Calculated properties

gaseous MnCp2, name: bis(cyclopentadienyl)manganese / G0W0@ωB97X-D3(BJ)//ωB97X-D3(BJ) (remark: not checked against measurements; a ground state's spin is unsure) / E$_B$ of occupied level 7 (numbered from the HOMO, degenerate levels grouped): 12.4 eV / E$_B$ of occupied level 8 (numbered from the HOMO, degenerate levels grouped): 13.0 eV / E$_B$ of occupied level 9 (numbered from the HOMO, degenerate levels grouped): 13.7 eV / E$_B$ of occupied level 10 (numbered from the HOMO, degenerate levels grouped): 13.7 eV / E$_B$ of occupied level 11 (numbered from the HOMO, degenerate levels grouped): 17.4 eV / E$_B$ of occupied level 12 (numbered from the HOMO, degenerate levels grouped): 17.9 eV
TiN [#225], randomly distributed Mo_Ti substitutional defects, 2.9 defects per 100 lattice sites, i.e. 6% of the Ti sublattice / LDA on PBEsol geometries / N(E$_F$): 0.40 states/(eV atom)
monoclinic HfO$_2$, interstitial Fe, total magnetic moment 2 μB for q = 0 and 1 μB for q = -1 / HISS (remark: such barriers missed their lab check, and real ones can be far lower) / classical electron-capture energy barrier from the crossing of the configuration-coordinate curves, initial charge 0: 0.03 eV / nonradiative electron capture barrier in the Marcus approximation, charge state 0 before capture: 0.02 eV
In-Ga-Zn oxide (amorphous, 1:1:2 metal atomic ratio), O atom (bonded to 2 In and 2 Zn; 3.70 Å from the defect) at an O vacancy (charge +2; the missing O was bonded to 2 In and 2 Zn; nearest metals Zn at 2.3 Å, In at 2.3 Å, In at 2.3 Å, Zn at 2.8 Å and Zn at 3.2 Å) / r2SCAN (remark: not checked against measurements; a learned potential made the glass; without the cell's charged background, about 0.2 eV higher per unit of positive charge; with the core hole its sign may differ) / ΔE$_B$(O 1s, initial state) with respect to the pristine-film O average: 0.23 eV / defect-induced initial-state shift in the O 1s binding energy of the same atom: 0.20 eV
bare θ-TaN(0001), ending in Ta, ordered monolayer of the phosphonic acid C18H39O3P (R-PO(OH)2 → RPO3H* + ½ H2, R = octadecyl), 3.84 molecules per nm², 2 per cell / BEEF-vdW on rev-vdW-DF2 geometries (remark: not checked against measurements) / substrate work function before coating: 5.25 eV
hydrogen interfacial diffusion at the coincidence-lattice interface of Ir(111) against N-terminated WC-type TaN(0001), commensurate 16:13 interface supercell, rotated 13.9°, TaN strained 2.7%/2.7% / PBEsol (remark: the same calculation in r2SCAN missed its lab check; an idealized interface) / energy change on segregation from the lowest-energy site in bulk Ir (negative if energetically favourable): -1.22 eV
Si(100)-(2×1), with one H on each dimer atom, reaction Si-H* + GeBr4 → Si-GeBr3* + HBr (ligand exchange on a hydrogen-ended surface), 1.18 nm² cell / r²SCAN+rVV10 / equilibrium length of the product's newly created Ge-Si bond: 2.39 angstrom
clean anatase-TiO$_2$(101) slab, C atom (in C3H7O; bonded to 3 H and C; one of 2 alike) of the adsorbed product of the step Ti(OiPr)4 → Ti(OiPr)3* + OiPr*, adsorbed at an areal density of 0.86/nm² / r²SCAN on r²SCAN+rVV10 geometries (remark: the product may have lower forms) / ground-state Bader charge of C: 0.05 e / final-state Bader charge of C, including the core-hole charge: -1.10 e / Bader electron gain ΔN of the adsorbate in response to core ionization (overestimates the transferred charge): 0.18